distorted perovskite strontium hafnium sulfide, conduction-band electrons; r²SCAN with spin–orbit coupling; thermopower at 300 K for a doping level of 1e+18 cm⁻³: -498 uV/K; thermopower at 300 K for a doping level of 1e+19 cm⁻³: -315 uV/K; thermopower at 300 K for a doping level of 1e+20 cm⁻³: -175 uV/K; thermopower at 300 K for a doping level of 1e+21 cm⁻³: -47 uV/K
copper magnesium tin telluride Cu2MgSnTe4 (I-42m, tetragonal), positive charge carriers (holes); r²SCAN with spin–orbit coupling (remark: The undoped crystal's own electrons and holes change the coefficient by 10 μV/K or more up to 10¹⁹ per cm³ at 600 K and up to 10²⁰ at 900 K, and the second set's often at heavier doping and lower temperature too. Those values, of which some even have their sign reversed, hang on the gap, and on giving electrons and holes the same relaxation time. r2SCAN usually makes a gap too narrow. HSE06 gives these bands a gap of 0.75 eV); thermopower at 300 K for a doping level of 1e+18 cm⁻³: 443 uV/K; thermopower at 300 K for a doping level of 1e+19 cm⁻³: 259 uV/K; thermopower at 300 K for a doping level of 1e+20 cm⁻³: 99 uV/K; thermopower at 300 K for a doping level of 1e+21 cm⁻³: 35 uV/K
hexagonal holmium(III) hydroxide, positive charge carriers (holes); r²SCAN with spin–orbit coupling; thermopower at 300 K for a doping level of 1e+18 cm⁻³: 530 uV/K; thermopower at 300 K for a doping level of 1e+19 cm⁻³: 333 uV/K; thermopower at 300 K for a doping level of 1e+20 cm⁻³: 154 uV/K; thermopower at 300 K for a doping level of 1e+21 cm⁻³: 58 uV/K
TiGeO4 (Cmmm, orthorhombic), conduction-band electrons; r²SCAN with spin–orbit coupling; thermopower at 300 K for a doping level of 1e+18 cm⁻³: -446 uV/K; thermopower at 300 K for a doping level of 1e+19 cm⁻³: -252 uV/K; thermopower at 300 K for a doping level of 1e+20 cm⁻³: -95 uV/K; thermopower at 300 K for a doping level of 1e+21 cm⁻³: -34 uV/K
Bi4Si3O12 (I-43d), electrons; r²SCAN with spin–orbit coupling; thermopower at 300 K for a doping level of 1e+18 cm⁻³: -703 uV/K; thermopower at 300 K for a doping level of 1e+19 cm⁻³: -504 uV/K; thermopower at 300 K for a doping level of 1e+20 cm⁻³: -306 uV/K; thermopower at 300 K for a doping level of 1e+21 cm⁻³: -106 uV/K
orthorhombic cesium tetrahydroaluminate, conduction-band electrons; HSE06 with spin–orbit coupling; thermopower at 300 K for a doping level of 1e+18 cm⁻³: -646 uV/K; thermopower at 300 K for a doping level of 1e+19 cm⁻³: -449 uV/K; thermopower at 300 K for a doping level of 1e+20 cm⁻³: -259 uV/K; thermopower at 300 K for a doping level of 1e+21 cm⁻³: -91 uV/K
barium hafnium sulfide Ba2HfS4 (I4/mmm, tetragonal), conduction-band electrons; r²SCAN with spin–orbit coupling; thermopower at 300 K for a doping level of 1e+18 cm⁻³: -448 uV/K; thermopower at 300 K for a doping level of 1e+19 cm⁻³: -251 uV/K; thermopower at 300 K for a doping level of 1e+20 cm⁻³: -69 uV/K
In4SiS4 (Cc, monoclinic), positive charge carriers (holes); r²SCAN with spin–orbit coupling (remark: The undoped crystal's own electrons and holes change the coefficient by 10 μV/K or more up to 10¹⁸ per cm³ at 900 K, and the second set's often at heavier doping and lower temperature too. Those values hang on the gap, and on giving electrons and holes the same relaxation time. r2SCAN usually makes a gap too narrow. HSE06 gives these bands a gap of 1.18 eV); thermopower at 300 K for a doping level of 1e+18 cm⁻³: 551 uV/K; thermopower at 300 K for a doping level of 1e+19 cm⁻³: 354 uV/K; thermopower at 300 K for a doping level of 1e+20 cm⁻³: 166 uV/K; thermopower at 300 K for a doping level of 1e+21 cm⁻³: 37 uV/K
magnesium beryllium arsenide MgBe2As2 (P-3m1, trigonal), conduction-band electrons; r²SCAN with spin–orbit coupling (remark: The undoped crystal's own electrons and holes change the coefficient by 10 μV/K or more up to 10¹⁸ per cm³ at 900 K, and the second set's often at heavier doping and lower temperature too. Those values hang on the gap, and on giving electrons and holes the same relaxation time. r2SCAN usually makes a gap too narrow. HSE06 gives these bands a gap of 0.84 eV); thermopower at 300 K for a doping level of 1e+18 cm⁻³: -405 uV/K; thermopower at 300 K for a doping level of 1e+19 cm⁻³: -214 uV/K; thermopower at 300 K for a doping level of 1e+20 cm⁻³: -69 uV/K
brownmillerite C2A, positive charge carriers (holes); HSE06 with spin–orbit coupling; thermopower at 300 K for a doping level of 1e+18 cm⁻³: 591 uV/K; thermopower at 300 K for a doping level of 1e+19 cm⁻³: 393 uV/K; thermopower at 300 K for a doping level of 1e+20 cm⁻³: 196 uV/K; thermopower at 300 K for a doping level of 1e+21 cm⁻³: 40 uV/K
calcium zirconium oxide (CaZrO3) (R3c, rhombohedral), positive charge carriers (holes); r²SCAN with spin–orbit coupling; thermopower at 300 K for a doping level of 1e+18 cm⁻³: 801 uV/K; thermopower at 300 K for a doping level of 1e+19 cm⁻³: 602 uV/K; thermopower at 300 K for a doping level of 1e+20 cm⁻³: 405 uV/K; thermopower at 300 K for a doping level of 1e+21 cm⁻³: 213 uV/K
lanthanum molybdenum oxide La6MoO12 (R-3, rhombohedral), positive charge carriers (holes); r²SCAN with spin–orbit coupling (remark: The holes are so heavy that they may hop rather than move in bands, which the calculation assumes); thermopower at 300 K for a doping level of 1e+18 cm⁻³: 793 uV/K; thermopower at 300 K for a doping level of 1e+19 cm⁻³: 595 uV/K; thermopower at 300 K for a doping level of 1e+20 cm⁻³: 396 uV/K; thermopower at 300 K for a doping level of 1e+21 cm⁻³: 198 uV/K
InBi (P4/nmm), holes; HSE06 with spin–orbit coupling; thermopower at 300 K for a doping level of 1e+18 cm⁻³: 35 uV/K; thermopower at 300 K for a doping level of 1e+19 cm⁻³: 35 uV/K; thermopower at 300 K for a doping level of 1e+20 cm⁻³: 33 uV/K; thermopower at 300 K for a doping level of 1e+21 cm⁻³: 20 uV/K
strontium phosphide SrP3 (C2/m, monoclinic), positive charge carriers (holes); r²SCAN with spin–orbit coupling (remark: The undoped crystal's own electrons and holes change the coefficient by 10 μV/K or more up to 10¹⁹ per cm³ at 300 K, up to 10²⁰ at 600 K and up to 10²⁰ at 900 K, and the second set's often at heavier doping and lower temperature too. Those values hang on the gap, and on giving electrons and holes the same relaxation time. r2SCAN can close a real gap. HSE06 gives these bands a gap of 0.31 eV); thermopower at 300 K for a doping level of 1e+18 cm⁻³: 58 uV/K; thermopower at 300 K for a doping level of 1e+19 cm⁻³: 146 uV/K; thermopower at 300 K for a doping level of 1e+20 cm⁻³: 93 uV/K; thermopower at 300 K for a doping level of 1e+21 cm⁻³: 15 uV/K
orthorhombic CaGe2O5, conduction-band electrons; HSE06 with spin–orbit coupling; thermopower at 300 K for a doping level of 1e+18 cm⁻³: -350 uV/K; thermopower at 300 K for a doping level of 1e+19 cm⁻³: -166 uV/K; thermopower at 300 K for a doping level of 1e+20 cm⁻³: -47 uV/K
lanthanum gallium selenide La5GaSe8 (I-4, tetragonal), conduction-band electrons; HSE06 with spin–orbit coupling; thermopower at 300 K for a doping level of 1e+18 cm⁻³: -428 uV/K; thermopower at 300 K for a doping level of 1e+19 cm⁻³: -236 uV/K; thermopower at 300 K for a doping level of 1e+20 cm⁻³: -85 uV/K; thermopower at 300 K for a doping level of 1e+21 cm⁻³: -57 uV/K
Ga2TeSe4 (I4/m), electrons; r²SCAN with spin–orbit coupling; thermopower at 300 K for a doping level of 1e+18 cm⁻³: -515 uV/K; thermopower at 300 K for a doping level of 1e+19 cm⁻³: -321 uV/K; thermopower at 300 K for a doping level of 1e+20 cm⁻³: -154 uV/K; thermopower at 300 K for a doping level of 1e+21 cm⁻³: -63 uV/K
silver titanium selenide Ag4TiSe4 (I-42m, tetragonal), positive charge carriers (holes); HSE06 with spin–orbit coupling; thermopower at 300 K for a doping level of 1e+18 cm⁻³: 592 uV/K; thermopower at 300 K for a doping level of 1e+19 cm⁻³: 395 uV/K; thermopower at 300 K for a doping level of 1e+20 cm⁻³: 202 uV/K; thermopower at 300 K for a doping level of 1e+21 cm⁻³: 65 uV/K
Mg2CdTeSe2 (Cmc2_1, orthorhombic), conduction-band electrons; r²SCAN with spin–orbit coupling; thermopower at 300 K for a doping level of 1e+18 cm⁻³: -282 uV/K; thermopower at 300 K for a doping level of 1e+19 cm⁻³: -113 uV/K; thermopower at 300 K for a doping level of 1e+20 cm⁻³: -29 uV/K
YSb3S6 (P2_1/m, monoclinic), conduction-band electrons; r²SCAN with spin–orbit coupling (remark: The undoped crystal's own electrons and holes change the coefficient by 10 μV/K or more up to 10¹⁸ per cm³ at 900 K, and the second set's often at heavier doping and lower temperature too. Those values hang on the gap, and on giving electrons and holes the same relaxation time. r2SCAN usually makes a gap too narrow. HSE06 gives these bands a gap of 1.49 eV); thermopower at 300 K for a doping level of 1e+18 cm⁻³: -491 uV/K; thermopower at 300 K for a doping level of 1e+19 cm⁻³: -294 uV/K; thermopower at 300 K for a doping level of 1e+20 cm⁻³: -106 uV/K; thermopower at 300 K for a doping level of 1e+21 cm⁻³: -18 uV/K
La2Mo2O9 (P1), electrons; r²SCAN with spin–orbit coupling (remark: The electrons are so heavy that they may hop rather than move in bands, which the calculation assumes); thermopower at 300 K for a doping level of 1e+18 cm⁻³: -721 uV/K; thermopower at 300 K for a doping level of 1e+19 cm⁻³: -522 uV/K; thermopower at 300 K for a doping level of 1e+20 cm⁻³: -323 uV/K; thermopower at 300 K for a doping level of 1e+21 cm⁻³: -117 uV/K
M-niobia, conduction-band electrons; r²SCAN with spin–orbit coupling; thermopower at 300 K for a doping level of 1e+18 cm⁻³: -422 uV/K; thermopower at 300 K for a doping level of 1e+19 cm⁻³: -230 uV/K; thermopower at 300 K for a doping level of 1e+20 cm⁻³: -75 uV/K
magnesium hexafluorogermanate (MgGeF6) (Fm-3m, cubic), conduction-band electrons; HSE06 with spin–orbit coupling; thermopower at 300 K for a doping level of 1e+18 cm⁻³: -422 uV/K; thermopower at 300 K for a doping level of 1e+19 cm⁻³: -230 uV/K; thermopower at 300 K for a doping level of 1e+20 cm⁻³: -78 uV/K
lanthanum bismuth oxide La3BiO6 (R-3, rhombohedral), positive charge carriers (holes); HSE06 with spin–orbit coupling; thermopower at 300 K for a doping level of 1e+18 cm⁻³: 684 uV/K; thermopower at 300 K for a doping level of 1e+19 cm⁻³: 486 uV/K; thermopower at 300 K for a doping level of 1e+20 cm⁻³: 288 uV/K; thermopower at 300 K for a doping level of 1e+21 cm⁻³: 93 uV/K